DFT results

crystal, system, method, remark, result
pristine Co(0001), "surface Co atom (bonded to 9 Co, and to O of the adsorbate; 0.1 Å above the adsorbate-free surface's top heavy atom; one of 2 alike) beside the adsorbed product of the step H2O → OH* + H* (H2O dissociates at a bond to H), surface coverage 1.19 nm⁻²", PBEsol ΔSCF on r2SCAN+rVV10 geometries, "its calibration, in a metal, may not carry over; the product may have lower forms; about the mean of a spin-split line", "binding energy of the Co 2p3/2 photoemission line (zero at the Fermi level, calibrated using one measured line) 778.20 eV"
β-Si3N4(0001) termination carrying 6.0 NH2 + 6.0 NH per nm², "Co atom (in C2CoNO3; bonded to N and 2 C, and to N of the surface) of the adsorbed product of the step Co(CO)3(NO) → Co(CO)2(NO)* + CO, surface coverage 0.67 nm⁻²", PBEsol ΔSCF on r2SCAN+rVV10 geometries, "its lab check passed, but had no case like this; its calibration, in a metal, may not carry over; the product may have lower forms; less sure, as electrons probably drifted into a level that the hole pulls down; less sure for a transition metal in a compound", "Co 2p3/2 BE (vs. E_vac of the adsorbate-free surface, one-point calibration to experiment) 784.53 eV"
"O-covered Ir(111) (0.25 ML, fcc sites, 2×2)", "Co atom (bonded to 7 C, and to Ir of the surface) of intact adsorbed CoCp(CO)2, surface coverage 0.98 nm⁻²", RPBE ΔSCF on r2SCAN+rVV10 geometries, "its lab check passed, but had no case like this; its calibration, in a metal, may not carry over; at best metastable, as a reacted form is lower; a bond of the surface opens; less sure for a transition metal in a compound", "binding energy of the Co 2p3/2 photoemission line (zero at the Fermi level, calibrated using one measured line) 778.98 eV"